First-principles data

Calculations on rhombohedral Ga₄Ru₄CaSr₇ [#160] with PBEsol yield a ΔEf of -0.2 eV/atom.
With PBEsol, we obtain for YAgSSe [R-3m] a ΔEf of -1.3 eV/atom.
With optB88-vdW, we obtain for SrPt4Sb6 [C2/c] (remark: doubtful: it includes the strain energy of another functional's geometry) a ΔEf of -0.5 eV/atom.
Calculations on tetragonal NiLaGe₃ [#107] with PET-OMat-S (machine-learned potential) yield a ΔEf of -0.6 eV/atom.
With SevenNet-l3i5 (machine-learned potential), we obtain for monoclinic Al₂Cs₂P₂S [#12] a ΔEf of -0.8 eV/atom.
Calculations on tetragonal ZnPt₂LaSi [#129] with vdW-DF2 (remark: doubtful: it includes the strain energy of another functional's geometry) yield a ΔEf of -0.9 eV/atom.
With MS2, we obtain for tetragonal Zr₂Ge [#140] (remark: doubtful: it includes the strain energy of another functional's geometry) a ΔEf of -0.8 eV/atom.
With r2SCAN, we obtain for Fe8Sn [I4/mmm] (remark: doubtful: it relaxed to a cell whose proportions differ from the given one's by over 8%) a ΔEf of 0.1 eV/atom.